Compound	Case	Theory	Remark	Result
a free-standing (001) film of 5 cation layers cut from polar orthorhombic (Pca21) HfO2	polar axis c, bare, faces named by its polarization as cut	PBEsol on r²SCAN+rVV10 geometries	not checked against measurements; the film left that phase as it relaxed, and what it became depends on the search	surface excess energy per unit area relative to the parent crystal, averaged over both sides 1.645 J/m^2; energy difference E − E<sub>m</sub> (m: bulk monoclinic P21/c phase) 598.1 meV per cation; difference in vacuum energy level, positively poled face minus negatively poled face -0.02 eV
free-standing (011) slab of polar orthorhombic (Pca21) ZrO<sub>2</sub> with 8 cation layers	polar axis ∥ c, surface O-to-F exchange (2 F per O) at a coverage of 2 exchanged O per 38 Å² on each face	r²SCAN+rVV10	not checked against measurements; includes the effect of the field from its faces' net charge; it may have no barrier to the lower form; only metastable	excess energy normalised to surface area, averaged over both sides, taking the crystal and free HF and H<sub>2</sub>O at 0 K as zero -0.171 J/m^2; E − E<sub>ref</sub> (ref.: bulk monoclinic P21/c with isolated HF and H<sub>2</sub>O at 0 K) -15.8 meV per cation; excess energy over the most stable geometry identified for the same slab 11 meV per cation
free-standing (001) slab of polar orthorhombic (Pca21) Hf<sub>0.5</sub>Zr<sub>0.5</sub>O<sub>2</sub> with 2 cation layers	alternating hafnium and zirconium planes, polar c axis, lattice relaxed in the film plane, areas taken as cut, both faces bare and named by the polarization as cut	r²SCAN+rVV10	not checked against measurements; the film left that phase as it relaxed, and what it became depends on the search	surface excess energy per unit area relative to the parent crystal, averaged over both sides 1.028 J/m^2; energy difference E − E<sub>m</sub> (m: bulk monoclinic P21/c phase) 888.0 meV per cation; difference in vacuum energy level, positively poled face minus negatively poled face 0.00 eV